First-principles data

r2SCAN+rVV10 run on BrCl2Pu (Cc) finished: electron density of states mass = 5.5 m_e, effective density of conduction states at 300 K = 3.2e+20 per cm³, distance to the next conduction band of its spin = 0.02 eV, distance to the conduction bottom of the other spin = 1.67 eV, hole density of states mass = 24 m_e, effective density of valence states at 300 K = 3e+21 per cm³
DFT (r2SCAN) run on Cd2Na3O6Os (C2/m) finished: electron density of states mass = 5.6 m_e, effective density of conduction states at 300 K = 3.3e+20 per cm³, distance to the next conduction band of its spin = 0.16 eV, hole mass = 3.6 m_e, hole density of states mass = 7.5 m_e, effective density of valence states at 300 K = 5.2e+20 per cm³
r2SCAN+rVV10 run on C6H11Cl5OZr (P-1) finished: electron density of states mass = 8.7 m_e, effective density of conduction states at 300 K = 6.5e+20 per cm³, distance to the next conduction band = 0.00 eV, hole mass = 8.3 m_e, hole density of states mass = 6.3 m_e, effective density of valence states at 300 K = 3.9e+20 per cm³
r2SCAN+rVV10 run on C14H15NO5 (P1) finished: electron density of states mass = 9.0 m_e, effective density of conduction states at 300 K = 6.8e+20 per cm³, distance to the next conduction band = 1.14 eV, hole mass = 13 m_e, hole density of states mass = 11 m_e, effective density of valence states at 300 K = 9.4e+20 per cm³